Q: What does r2SCAN+rVV10 give for the (0001) surface of TlSn2As2 (space group R-3m)?
A: The E_surf is 0.45 J/m².

Task: estimate the r2SCAN+rVV10 result for the (1 1 1) facet of cesium tetrabromopalladate(II) (space group P4/mmm).
Answer: E_surf 0.18 J/m²

Q: What does r2SCAN+rVV10 give for the aluminum fluoride(2 1 1) surface (space group Pm-3m)?
A: The E_surf is 1.13 J/m².

Q: What does vdW-DF3-opt2 give for the (100) surface of Cs2NaBiCl6 (space group Fm-3m)?
A: The E_surf is 0.30 J/m².

Task: estimate the DFT (r2SCAN) result for the WBe12(0 0 1) surface (space group I4/mmm).
Answer: E_surf 2.66 J/m²

Q: What does DFT (r2SCAN) give for the SrNiSi3(1 0 1) surface (space group I4mm) (no spin)?
A: The E_surf is 1.08 J/m².

Q: What does r2SCAN+rVV10 give for the Sn2GeN4(3 1 1) surface (space group Fd-3m) (remark: may be polar)?
A: The E_surf is 2.00 J/m².

Q: What does r2SCAN+rVV10 give for the ReO3-type uranium trioxide(2 1 0) surface?
A: The E_surf is 0.82 J/m².

Q: What does r2SCAN+rVV10 give for the monoclinic lanthanum borate(1 1 0) surface?
A: The E_surf is 0.80 J/m².

Q: What does DFT (r2SCAN) give for the (110) surface of Sr2PtAu (space group Fm-3m)?
A: The E_surf is 0.64 J/m².

Task: estimate the DFT (r2SCAN) result for the TaMnFeSi(1 1 0) surface (space group F-43m) (no spin).
Answer: E_surf 2.98 J/m²

Q: What does DFT (r2SCAN) give for the CoAuO2(01-12) surface (space group R-3m) (no spin)?
A: The E_surf is 1.24 J/m².

Q: What does DFT (r2SCAN) give for the WFeP(0 1 1) surface (space group Pnma)?
A: The E_surf is 2.14 J/m².

Task: estimate the DFT (r2SCAN) result for the KAu3Sn3(1 1 1) surface (space group Pmmn).
Answer: E_surf 0.51 J/m²

Task: estimate the DFT (r2SCAN) result for the rock-salt lanthanum antimonide(1 0 0) surface.
Answer: E_surf 0.54 J/m²

Task: estimate the r2SCAN+rVV10 result for the ThCoGa4(1 1 0) surface (space group Cmcm) (no spin).
Answer: E_surf 1.62 J/m²